First-principles data

crystal; symmetry; system; functional; remark; substitution energy [eV]
CdHg3SeTe3; Amm2; point defect In_Hg (next to 1 Se and 3 Te), 1 out of 12; PBEsol; -; -0.04
CdZn3SeTe3; R3m; Ga substituting for Cd, 1 in 4; r2SCAN; -; 1.27
Sr5InGe2; Fmmm; Pb substituting for In, 1 in 4; OFR2; doubtful: it includes the strain energy of another functional's geometry; -0.80
La2Pd4Ge3Si; P-4m2; point defect In_Pd (site 1 of 3), 1 out of 16; r2SCAN; -; 0.61
beta-Ga2Se3; Cc; Nb substituting for Ga (site 2 of 2), 1 in 12; LDA; doubtful: it includes the strain energy of another functional's geometry; 1.70
Mg6InSn; P4/mmm; point defect Tl_In, 1 out of 8; TM; doubtful: it includes the strain energy of another functional's geometry; 0.21
RhPt3; I4/mmm; point defect Au_Rh, 1 out of 8; PBEsol; -; 0.46
lonsdaleite Ge; -; point defect H_Ge, 1 out of 48; PBEsol; -; 1.83
Pb4SnSe4Te; Cm; point defect Sb_Pb (site 2 of 4), 1 out of 12; PET-OMat-S (machine-learned potential); -; 1.04
Pt3Al; P4/mbm; Nb substituting for Pt (site 3 of 3), 1 in 24; SevenNet-l3i5 (machine-learned potential); -; -1.02
YB2C2; I4/mcm; Sr substituting for Y, 1 in 8; PBEsol; doubtful; 1.03
anticotunnite Mg2Si; -; point defect Sb_Si, 1 out of 16; AM05; doubtful: it includes the strain energy of another functional's geometry; -0.53
NH4At; P-43m; point defect As_N, 1 out of 8; PET-MAD-S 1.6 (machine-learned potential); -; 3.50
RbNbCl6; R-3m; I substituting for Cl, 1 in 24; r2SCAN; doubtful: it includes the strain energy of another functional's geometry; 1.37
Sn3O4; P21/c; Ir substituting for Sn (6-fold site), 1 in 12; r2SCAN; doubtful: it includes the strain energy of another functional's geometry; 3.55
CsAgC2; P42/mmc; As substituting for C, 1 in 16; HSE06; doubtful: it includes the strain energy of another functional's geometry; 1.79
gamma-TeO2; -; point defect P_O (next to 1 Te), 1 out of 16; r2SCAN; -; 4.25
Ge5Si9C2; Pm; point defect Sn_Si (site 4 of 9), 1 out of 18; HSE06; doubtful: it includes the strain energy of another functional's geometry; 1.07
Li3NbO4; I-43m; point defect Au_Nb, 1 out of 4; LAK; doubtful: it includes the strain energy of another functional's geometry; 10.65
Cu2CdSnTe4; I-42m; Al substituting for Cd, 1 in 4; HSE06; doubtful: it includes the strain energy of another functional's geometry; 0.49
stannite Cu2HgSiTe4; -; point defect Bi_Hg, 1 out of 5; r2SCAN; doubtful; 1.19
ZnSiO3 ilmenite; -; point defect Ge_Si, 1 out of 8; r2SCAN; -; 3.21
Sc4Ag2CuAl; R-3m; point defect Zn_Ag, 1 out of 8; r2SCAN; -; -0.41
B20 CoSi; P213; point defect Cd_Si, 1 out of 16; r2SCAN+rVV10; -; 3.02
ZrGe; Pnma; point defect Al_Ge, 1 out of 16; HSE06; -; 0.37
Zr3Ni4Bi2Sb2; Fmm2; Zr-site vanadium (site 2 of 2), 1 out of 9; vdW-DF-C09; doubtful: it includes the strain energy of another functional's geometry; 2.42
Hf6In5Sb; Cmmm; point defect Zn_In (site 2 of 3), 1 out of 15; MACE-MPA-0 (machine-learned potential); -; 0.08
LaCuO2; P63/mmc; point defect Lu_La, 1 out of 8; r2SCAN; -; 0.17
BaTiO3; Amm2; Lu substituting for Ba, 1 in 8; SG4; -; 0.34
InAlSb2; R3m; point defect Si_Al (site 2 of 2), 1 out of 8; rVV10; doubtful: it includes the strain energy of another functional's geometry; 1.32
Ta2Nb2Ru; I4/mmm; point defect Ti_Ta, 1 out of 10; r2SCAN+SOC; doubtful: it includes the strain energy of another functional's geometry; -0.24
Cu3TeS3F; R3m; point defect Se_Te, 1 out of 4; HSE06; -; 0.36